Mn2Au3Al in P4mm was studied in r²SCAN, where its density of states within about 0.2 eV of the Fermi level equals 0.273 states/eV per atom, its spin polarisation near the Fermi level equals -5.77 % and its largest spin moment on one atom equals 4.279 μB.
Within r²SCAN, Zr substituting for Sc in Sc4TiN4 in I4/m (1 in 16) is found to have a substitution energy of 0.35 eV.